DFT results

- Ga3PAsSb (space group P3m1): DFT (r2SCAN) (remark: without LO-TO splitting) highest optical phonon frequency at Γ 358 cm-1
- MgCdSTe (space group P3m1), under uniaxial strain of +1% in the [0001] direction: hybrid DFT (HSE06) (remark: without LO-TO splitting) highest optical phonon frequency at Γ 340 cm-1
- Ga4AlAs3N2 (space group C2), under an applied pressure of 4 GPa: DFT (r2SCAN) (remark: without LO-TO splitting) highest optical phonon frequency at Γ 621 cm-1
- AgGaSnO4 (space group I-4): r²SCAN+D3(BJ) (remark: without LO-TO splitting) highest optical phonon frequency at Γ 775 cm-1
- Na3ClF2 (space group P-3m1): DFT (r2SCAN) (remark: without LO-TO splitting) highest optical phonon frequency at Γ 327 cm-1
- ordered YSb0.2P0.8 (space group Immm), shear strain of +2.25% between the [010] and [001] directions: DFT (r2SCAN) (remark: without LO-TO splitting) highest optical phonon frequency at Γ 307 cm-1
- La4Hg3Ga (space group R-3m): DFT (r2SCAN) (remark: without LO-TO splitting) highest optical phonon frequency at Γ 116 cm-1
- MgPb2SnS4 (space group C2/m), under an applied pressure of 3 GPa: DFT-PBEsol (remark: without LO-TO splitting) highest optical phonon frequency at Γ 256 cm-1
- KMgRhCl6 (space group P312), lattice parameters set to RbMgRhCl6 values: DFT-PBEsol (remark: without LO-TO splitting) highest optical phonon frequency at Γ 336 cm-1
- ZrRhBi (space group F-43m), (001) biaxial strain, ε = -2%: DFT-PBEsol (remark: without LO-TO splitting) highest optical phonon frequency at Γ 206 cm-1
- Mg2SnSiN4 (space group I-42m), under an applied pressure of 2 GPa: DFT-PBEsol (remark: without LO-TO splitting) highest optical phonon frequency at Γ 785 cm-1
- fluorite-type PtAl2 (space group Fm-3m), -1.2% uniaxial strain along [111]: DFT (r2SCAN) (remark: without LO-TO splitting) highest optical phonon frequency at Γ 299 cm-1